Simulation summary

Calculations on a Nb substitutional on Si in beta-SiC (charge +1, no free-carrier scattering) with r2SCAN + T-matrix and Boltzmann transport (remark: this method missed its lab check on dopants that give free carriers; the defect's scattering is probably a little low; may not be converged in the phonon mesh; rough, as it's largely extrapolated to long waves) yield a lattice thermal conductivity at 300 K for a defect concentration of 1 × 10²¹ cm⁻³ of 78.7 W/m·K.